{"compound": "Re1 S4 W1", "system": "2D form, under an in-plane biaxial strain of +0.5%", "method": "DFT (PBEsol)", "mean density of states in a window of roughly ±0.2 eV centred on E_F [states/eV per atom]": 0.487, "E_strain [meV/atom]": 0.434, "mean in-plane 2D stress (positive = tensile) [N/m]": 0.601}
{"compound": "trigonal Cd1 Mg1 O4 Zn2", "space_group": "P3m1", "method": "MACE-MPA-0 (machine-learned potential)", "V/N [Å³ per atom]": 13}